H_i point defect near the interface of a-HfO₂ on a-SiO₂ (distance to interface 2 = 0.4 Å, in a-SiO₂, CN(O) = 1 at q = +1, CN(Si) = 1 at q = -1) was studied in hybrid DFT (HSE06) (remark: one site in one model; not converged with the cell's size; its depth differs with its charge; this method missed its lab check; includes rebonding), where its mass-weighted displacement ΔQ between the charge states (+1/-1) equals 12.2 amu^½ Å.
Within harmonic transition-state theory on RPBE//rev-vdW-DF2, the reaction CH3N(CH2)CH3* → N(CH3)2* + CH2* on Al-terminated γ-TiAl(110) is found to have a log10 of the forward rate constant in s⁻¹ (200 °C) of 4.9, a log10 of the forward rate constant in s⁻¹ (300 °C) of 6.4, a log10 of the forward rate constant in s⁻¹ (400 °C) of 7.5 and a log10 of the backward rate constant in s⁻¹ (300 °C, per site at unit coverages) of 0.6.
wurtzite AlN co-doped with Ca (8.33% of cation sites) and V (4.17% of cation sites) (zero pressure, one Al₄₂Ca₄V₂N₄₈ SQS, single-domain state) was studied in hybrid DFT (HSE06) (remark: not checked against measurements), where its elastic constant C11 equals 346 GPa, its elastic constant C12 equals 135 GPa, its elastic constant C13 equals 117 GPa, its elastic constant C33 equals 306 GPa and its elastic constant C44 equals 105 GPa.
Within scalar-relativistic MP2, an isolated pair of neutral O and Kr atoms (lowest electronic state found, spin-unrestricted) (remark: unlike r2SCAN's) is found to have a net number of unpaired spins (0.25 Å apart) of 2.
Within DFT (r2SCAN), an O atom (bonded to 1 In, 1 Ga and 1 Zn; 2.97 Å from the defect) at an O vacancy (charge 0; the missing O was bonded to 2 In and 1 Zn; nearest metals Zn at 1.6 Å, In at 1.9 Å, In at 1.9 Å, Ga at 3.3 Å and Zn at 3.6 Å) in non-crystalline InGaZnO₄ formed by cooling at 3 kelvin per picosecond (remark: not checked against measurements; a learned potential made the glass; with the core hole its sign may differ) is found to have an initial-state O 1s binding-energy shift (relative to its element's mean in the defect-free film) of 0.15 eV and an initial-state O 1s binding-energy shift (relative to the same atom without the defect) of 0.14 eV.
Mo incorporated on the Hf sublattice in baddeleyite-type hafnia (charge -3, spin 1/2, about C1 symmetry, nucleus: Hf with 7 O at 1.99 to 2.41 Å and 1 Mo at 2.74 Å, 2.74 Å from the atom with the most spin) was studied in DD-PBE0 on HSE06 geometries (remark: this charge is never the stable one), where its net spin on the atom (in its Voronoi cell) equals -0.072 electrons.
C2 adsorbed on the Rh(211) surface was studied in optB88-vdW//rev-vdW-DF2 (remark: the same calculation in rev-vdW-DF2 missed its lab check), where its formation energy (against CH4(g) and H2(g)) equals 2.57 eV.
Ni(CH₂CHCH₂)₂(g) + 6 SiH₂Cl₂(g) → NiSi₂(s) + 4 SiHCl₃(g) + 2 CH₃CHCH₂(g) + 3 H₂(g) was studied in r²SCAN+rVV10//rev-vdW-DF2 (remark: this method missed its lab check, putting depositions too far uphill), where its electronic reaction energy equals -3.33 eV, its reaction free energy with each gas at 1 bar (200 °C) equals -4.23 eV, its reaction free energy with each gas at 1 bar (300 °C) equals -4.42 eV and its reaction free energy with each gas at 1 bar (400 °C) equals -4.62 eV.